Crystal  Space group  Theory  Average interband contribution to Im(ε) in the 800–2500 nm range
Ti₅TaIr₆  Immm  r2SCAN meta-GGA  30
Ca2AgSi3  Fmmm  r2SCAN meta-GGA  14
Nb2InC MAX phase  P63/mmc  r2SCAN meta-GGA  25
Ca₃NiIn₃Ge₂  P6̄2m  r2SCAN meta-GGA  24
CaLa₂Rh₄Sn₃  P4̄m2  r2SCAN meta-GGA  29
ScHfCu4  P4/mmm  r2SCAN meta-GGA  20
NbPd₆Cu₅  Cmmm  r2SCAN meta-GGA  42
Cu₃Zn₂Al  Cmmm  r2SCAN meta-GGA  7.8
Y₃RuAl₃Ge₂  P6̄2m  r2SCAN meta-GGA  18
Sr₂Au₃InGe₄  P4̄m2  r2SCAN meta-GGA  29
LaNiGeSi₂  I4mm  r2SCAN meta-GGA  36
TiPt₉In₂  P4/mmm  r2SCAN meta-GGA  37
MnPtCu₂  P4/mmm  r2SCAN meta-GGA  30
NbRhIrZn  I4̄m2  r2SCAN meta-GGA  16
MgZrCoRh  P4mm  r2SCAN meta-GGA  40
Ca₃Pt₇B₂  R3̄m  r2SCAN meta-GGA  44
SnNbSe₂  P6₃/mmc  r2SCAN meta-GGA  13
ScSbSe  P4/nmm  r2SCAN meta-GGA  8.0
NdIrGe2  Immm  r2SCAN meta-GGA  25
Eu2AsI  R-3m  r2SCAN+rVV10  5.7
ScIr4Al3  P4/mmm  r2SCAN meta-GGA  31
Pt₁₂AuSb₃  P4/mmm  r2SCAN meta-GGA  37
Rh₅Ir₆Zn  Immm  r2SCAN meta-GGA  121
BaAuBi₂  Cmcm  r2SCAN+rVV10  16